{"formula": "gaseous BH3(NH3)⁺", "case": "doublet, cation of: amminetrihydridoboron", "xc": "ωB97X-D3(BJ)", "B partial atomic charge (Hirshfeld) [e]": 0.19, "minimum Hirshfeld atomic charge among terminal H atoms on the central B [e]": -0.01, "max. Hirshfeld charge per terminal H on central B [e]": 0.11, "Hirshfeld partial charge of the ammonia ligand [e]": 0.60, "integrated spin density on the B atom (Hirshfeld partitioning)": 0.47, "lowest Hirshfeld spin on a single terminal H at the B centre": 0.02}
{"formula": "gaseous BMe2F", "case": "name: fluorodimethylborane", "xc": "ωB97X-D3(BJ)", "B partial atomic charge (Hirshfeld) [e]": 0.26, "net Hirshfeld charge of each methyl (CH3) ligand [e]": -0.05, "F partial atomic charge (Hirshfeld) [e]": -0.15}
{"formula": "gaseous BH(NMe2)2", "case": "name: bis(dimethylamino)borane", "xc": "ωB97X-D3(BJ)", "B partial atomic charge (Hirshfeld) [e]": 0.14, "Hirshfeld charge on the terminal H atom bonded to the central B [e]": -0.07, "charge per NMe2 ligand (Hirshfeld) [e]": -0.03}
{"formula": "gaseous BHMe", "case": "name: hydrido(methyl)boron", "xc": "ωB97X-D3(BJ)", "B partial atomic charge (Hirshfeld) [e]": 0.10, "Hirshfeld charge on the terminal H atom bonded to the central B [e]": -0.06, "net Hirshfeld charge on the Me ligand [e]": -0.04, "integrated spin density on the B atom (Hirshfeld partitioning)": 0.80, "Hirshfeld spin population on the terminal H atom bonded to the central B": 0.07, "Hirshfeld spin population on CH₃": 0.13}
{"formula": "gaseous BH(OH)⁻", "case": "singlet, anion of: hydrido(hydroxo)boron", "xc": "ωB97X-D3(BJ)", "B partial atomic charge (Hirshfeld) [e]": -0.58, "Hirshfeld charge on the terminal H atom bonded to the central B [e]": -0.17, "Hirshfeld charge on the OH ligand [e]": -0.25}
{"formula": "gaseous BHEt⁻", "case": "singlet, anion of: ethylhydridoboron", "xc": "ωB97X-D3(BJ)", "remark": "a ground state's spin is unsure", "B partial atomic charge (Hirshfeld) [e]": -0.47, "Hirshfeld charge on the terminal H atom bonded to the central B [e]": -0.15, "Hirshfeld charge of the ethyl ligand [e]": -0.38}
{"formula": "gaseous BF3⁺", "case": "doublet, cation of: boron trifluoride", "xc": "ωB97X-D3(BJ)", "B partial atomic charge (Hirshfeld) [e]": 0.63, "least positive fluorine partial atomic charge (Hirshfeld) [e]": 0.00, "maximum F partial atomic charge (Hirshfeld) [e]": 0.18, "integrated spin density on the B atom (Hirshfeld partitioning)": 0.00, "minimum Hirshfeld spin population on any F atom": 0.00, "highest F Hirshfeld spin population": 0.50}
{"formula": "gaseous BCl2(OPh)⁺", "case": "doublet, cation of: dichloro(phenoxy)borane", "xc": "ωB97X-D3(BJ)", "B partial atomic charge (Hirshfeld) [e]": 0.25, "least positive chlorine partial atomic charge (Hirshfeld) [e]": 0.01, "maximum Cl partial atomic charge (Hirshfeld) [e]": 0.03, "Hirshfeld charge on the phenoxo ligand [e]": 0.72, "integrated spin density on the B atom (Hirshfeld partitioning)": 0.01, "Hirshfeld spin density on each chlorine atom": 0.01}
{"formula": "gaseous B(SiH3)", "case": "name: (silyl)boron", "xc": "ωB97X-D3(BJ)", "remark": "a structure keeps a stray imaginary mode", "B partial atomic charge (Hirshfeld) [e]": -0.02, "Hirshfeld charge of the silyl group [e]": 0.02}
{"formula": "gaseous BMe2(OtBu)", "case": "name: (tert-butoxy)dimethylborane", "xc": "ωB97X-D3(BJ)", "B partial atomic charge (Hirshfeld) [e]": 0.22, "net Hirshfeld charge of each methyl (CH3) ligand [e]": -0.08, "q_Hirshfeld(OtBu) [e]": -0.05}
{"formula": "gaseous BCl3(SMe2)⁻", "case": "doublet, in loosely held pieces, anion of: trichloro(dimethyl sulfide)boron", "xc": "ωB97X-D3(BJ)", "B partial atomic charge (Hirshfeld) [e]": 0.02, "least positive chlorine partial atomic charge (Hirshfeld) [e]": -0.24, "maximum Cl partial atomic charge (Hirshfeld) [e]": -0.23, "integrated spin density on the B atom (Hirshfeld partitioning)": 0.00, "Hirshfeld spin density on each chlorine atom": 0.00}
{"formula": "gaseous B(O)Me⁺", "case": "doublet, cation of: methyloxoboron", "xc": "ωB97X-D3(BJ)", "B partial atomic charge (Hirshfeld) [e]": 0.61, "O partial atomic charge (Hirshfeld) [e]": 0.08, "net Hirshfeld charge on the Me ligand [e]": 0.30, "integrated spin density on the B atom (Hirshfeld partitioning)": 0.09, "integrated spin density on the O atom (Hirshfeld partitioning)": 0.87, "Hirshfeld spin population on CH₃": 0.04}
{"formula": "gaseous BF2Cl⁻", "case": "doublet, anion of: chlorodifluoroborane", "xc": "ωB97X-D3(BJ)", "remark": "the ion is at best metastable", "B partial atomic charge (Hirshfeld) [e]": -0.10, "Hirshfeld partial charge on each fluorine atom [e]": -0.27, "Cl partial atomic charge (Hirshfeld) [e]": -0.36, "integrated spin density on the B atom (Hirshfeld partitioning)": 0.73, "Hirshfeld spin density on each fluorine atom": 0.07, "integrated spin density on the Cl atom (Hirshfeld partitioning)": 0.12}
{"formula": "gaseous BH(NHMe)2", "case": "name: bis(methylamino)borane", "xc": "ωB97X-D3(BJ)", "B partial atomic charge (Hirshfeld) [e]": 0.14, "Hirshfeld charge on the terminal H atom bonded to the central B [e]": -0.07, "Hirshfeld charge on each methylamido ligand [e]": -0.03}
{"formula": "gaseous BMe2(PH3)⁺", "case": "singlet, cation of: dimethyl(phosphine)boron", "xc": "ωB97X-D3(BJ)", "B partial atomic charge (Hirshfeld) [e]": 0.23, "net Hirshfeld charge of each methyl (CH3) ligand [e]": 0.07, "Hirshfeld charge on PH3 [e]": 0.64}
{"formula": "gaseous BH(OH)", "case": "name: hydrido(hydroxo)boron", "xc": "ωB97X-D3(BJ)", "B partial atomic charge (Hirshfeld) [e]": 0.10, "Hirshfeld charge on the terminal H atom bonded to the central B [e]": -0.05, "Hirshfeld charge on the OH ligand [e]": -0.05, "integrated spin density on the B atom (Hirshfeld partitioning)": 0.79, "Hirshfeld spin population on the terminal H atom bonded to the central B": 0.09, "Hirshfeld spin on the coordinated OH group": 0.12}
{"formula": "gaseous BF3(NCMe)⁺", "case": "doublet, in loosely held pieces, cation of: (acetonitrile)trifluoroboron", "xc": "ωB97X-D3(BJ)", "B partial atomic charge (Hirshfeld) [e]": 0.47, "least positive fluorine partial atomic charge (Hirshfeld) [e]": -0.11, "maximum F partial atomic charge (Hirshfeld) [e]": -0.10, "integrated spin density on the B atom (Hirshfeld partitioning)": 0.00, "minimum Hirshfeld spin population on any F atom": 0.00, "highest F Hirshfeld spin population": 0.08}
{"formula": "gaseous BF", "case": "name: boron monofluoride", "xc": "ωB97X-D3(BJ)", "B partial atomic charge (Hirshfeld) [e]": 0.08, "F partial atomic charge (Hirshfeld) [e]": -0.08}
{"formula": "gaseous BCl2(SMe)⁻", "case": "doublet, anion of: dichloro(methanethiolato)borane", "xc": "ωB97X-D3(BJ)", "B partial atomic charge (Hirshfeld) [e]": -0.13, "Hirshfeld partial charge on each chlorine atom [e]": -0.28, "Hirshfeld charge on the methanethiolato ligand [e]": -0.31, "integrated spin density on the B atom (Hirshfeld partitioning)": 0.64, "Hirshfeld spin density on each chlorine atom": 0.10, "Hirshfeld spin population on the methanethiolato ligand": 0.16}
{"formula": "gaseous BCl(NMe2)2⁺", "case": "doublet, cation of: chlorobis(dimethylamino)borane", "xc": "ωB97X-D3(BJ)", "B partial atomic charge (Hirshfeld) [e]": 0.21, "Cl partial atomic charge (Hirshfeld) [e]": -0.01, "minimum q_Hirshfeld among the NMe₂ ligands [e]": 0.19, "highest sum of Hirshfeld atomic charges within one dimethylamido ligand [e]": 0.60, "integrated spin density on the B atom (Hirshfeld partitioning)": 0.02, "integrated spin density on the Cl atom (Hirshfeld partitioning)": 0.05}
{"formula": "gaseous BCl2(AsH3)", "case": "name: (arsine)dichloroboron", "xc": "ωB97X-D3(BJ)", "B partial atomic charge (Hirshfeld) [e]": -0.06, "Hirshfeld partial charge on each chlorine atom [e]": -0.14, "Hirshfeld charge on the arsine ligand [e]": 0.33, "integrated spin density on the B atom (Hirshfeld partitioning)": 0.48, "Hirshfeld spin density on each chlorine atom": 0.11, "Hirshfeld spin population on the arsine ligand": 0.30}
{"formula": "gaseous BH2(tBu)", "case": "name: (tert-butyl)borane", "xc": "ωB97X-D3(BJ)", "B partial atomic charge (Hirshfeld) [e]": 0.16, "Hirshfeld atomic charge of each terminal H bound to the B centre [e]": -0.07, "t-butyl Hirshfeld charge [e]": -0.02}
{"formula": "gaseous B(SiH3)⁻", "case": "doublet, anion of: (silyl)boron", "xc": "ωB97X-D3(BJ)", "B partial atomic charge (Hirshfeld) [e]": -0.59, "Hirshfeld charge of the silyl group [e]": -0.41, "integrated spin density on the B atom (Hirshfeld partitioning)": 0.73, "Hirshfeld spin population of the silyl group": 0.27}
{"formula": "gaseous BH(OtBu)", "case": "name: (tert-butoxo)hydridoboron", "xc": "ωB97X-D3(BJ)", "B partial atomic charge (Hirshfeld) [e]": 0.08, "Hirshfeld charge on the terminal H atom bonded to the central B [e]": -0.06, "q_Hirshfeld(OtBu) [e]": -0.03, "integrated spin density on the B atom (Hirshfeld partitioning)": 0.74, "Hirshfeld spin population on the terminal H atom bonded to the central B": 0.09, "Hirshfeld spin density on the OtBu ligand": 0.17}
{"formula": "gaseous BH(CO)", "case": "name: carbonylhydridoboron", "xc": "ωB97X-D3(BJ)", "B partial atomic charge (Hirshfeld) [e]": 0.11, "H partial atomic charge (Hirshfeld) [e]": -0.01, "CO ligand charge (Hirshfeld) [e]": -0.10, "integrated spin density on the B atom (Hirshfeld partitioning)": 0.97, "integrated spin density on the H atom (Hirshfeld partitioning)": 0.04, "Hirshfeld ρ_s(CO ligand)": 0.98}
{"formula": "gaseous BH(OH)2", "case": "name: dihydroxyborane", "xc": "ωB97X-D3(BJ)", "B partial atomic charge (Hirshfeld) [e]": 0.24, "Hirshfeld charge on the terminal H atom bonded to the central B [e]": -0.06, "lowest Hirshfeld group charge among the hydroxyl ligands [e]": -0.10, "most positive Hirshfeld (stockholder) charge on a coordinated OH group [e]": -0.09}
{"formula": "gaseous BMe2(NH3)⁺", "case": "singlet, cation of: amminedimethylboron", "xc": "ωB97X-D3(BJ)", "B partial atomic charge (Hirshfeld) [e]": 0.31, "net Hirshfeld charge of each methyl (CH3) ligand [e]": 0.06, "Hirshfeld partial charge of the ammonia ligand [e]": 0.58}
{"formula": "gaseous BCl3(NMe3)", "case": "name: trichloro(trimethylamine)boron", "xc": "ωB97X-D3(BJ)", "B partial atomic charge (Hirshfeld) [e]": 0.08, "Hirshfeld partial charge on each chlorine atom [e]": -0.16, "Hirshfeld charge on the trimethylamine ligand [e]": 0.39}
{"formula": "gaseous BH3(PH3)⁻", "case": "doublet, in loosely held pieces, anion of: trihydrido(phosphine)boron", "xc": "ωB97X-D3(BJ)", "remark": "the ion is at best metastable", "B partial atomic charge (Hirshfeld) [e]": -0.23, "integrated spin density on the B atom (Hirshfeld partitioning)": 0.16}
{"formula": "gaseous BMe2(OSiH3)", "case": "name: dimethyl(siloxy)borane", "xc": "ωB97X-D3(BJ)", "B partial atomic charge (Hirshfeld) [e]": 0.25, "net Hirshfeld charge of each methyl (CH3) ligand [e]": -0.06, "Hirshfeld charge on the siloxo ligand [e]": -0.13}
{"formula": "gaseous BMeI", "case": "name: iodo(methyl)boron", "xc": "ωB97X-D3(BJ)", "B partial atomic charge (Hirshfeld) [e]": 0.06, "net Hirshfeld charge on the Me ligand [e]": -0.03, "I partial atomic charge (Hirshfeld) [e]": -0.03, "integrated spin density on the B atom (Hirshfeld partitioning)": 0.72, "Hirshfeld spin population on CH₃": 0.12, "integrated spin density on the I atom (Hirshfeld partitioning)": 0.16}
{"formula": "gaseous BHBr⁻", "case": "singlet, anion of: bromohydridoboron", "xc": "ωB97X-D3(BJ)", "B partial atomic charge (Hirshfeld) [e]": -0.45, "H partial atomic charge (Hirshfeld) [e]": -0.15, "Br partial atomic charge (Hirshfeld) [e]": -0.40}